Simulation summary

Q: What does r2SCAN+SOC give for orthorhombic La1 Pt2 Y1 (Amm2)?
A: The heat of formation is -1.26 eV atom⁻¹.

Q: What does optB88-vdW give for orthorhombic Pb3 Se4 (Pbam) (remark: doubtful: it includes the strain energy of another functional's geometry)?
A: The heat of formation is -0.34 eV atom⁻¹.

Q: What does r2SCAN give for trigonal La3 S6 Y1 (P3m1)?
A: The min. optical phonon freq. at Γ (imag. as negative) is 53.61 1/cm.

Task: estimate the rMS-RPBEl result for cubic Al8 Au3 Pt1 (Pm-3m).
Answer: calculated E_gap 0.00 eV